Simulation summary

Cs5AuTe2 (space group Cmcm) / PBE / theoretical density 2.98 g/cc / E_hull (compound itself excluded from the hull) 82 meV per atom / cohesive energy (E_coh) 2.21 eV/atom
BaNb2O6 (space group Pbam) / r2SCAN / theoretical density 5.57 g/cc / E_hull (compound itself excluded from the hull) -51 meV per atom / cohesive energy (E_coh) 6.67 eV/atom [measured: BaNb2O6 (phase not stated): density 5.44 g/cm³]
CsTlO2 (space group R-3m) / r2SCAN / theoretical density 8.37 g/cc / cohesive energy (E_coh) 3.16 eV/atom
CuNiRh2Te2 (space group P-4m2) / r2SCAN / theoretical density 9.90 g/cc / cohesive energy (E_coh) 4.00 eV/atom / density of states at the Fermi level 0.76 per eV per atom
Hf4GeSb7 (space group Pm) / r2SCAN / theoretical density 9.82 g/cc / E_hull (compound itself excluded from the hull) 6 meV per atom / cohesive energy (E_coh) 4.40 eV/atom / density of states at the Fermi level 0.29 per eV per atom
NaNi3O6 (space group Cm) / r2SCAN+U / theoretical density 4.26 g/cc / E_hull (compound itself excluded from the hull) 37 meV per atom
Li (space group P63/mmc) / r2SCAN / theoretical density 0.52 g/cc / cohesive energy (E_coh) 1.49 eV/atom / density of states at the Fermi level 0.405 per eV per atom [measured: Li (Im-3m): density 0.534 g/cm³ (at STP); Li (bcc, Im-3m): cohesive energy 1.63 eV per atom]
SbAs7 (space group P1) / r2SCAN / theoretical density 5.27 g/cc / E_hull (compound itself excluded from the hull) 44 meV per atom / cohesive energy (E_coh) 2.79 eV/atom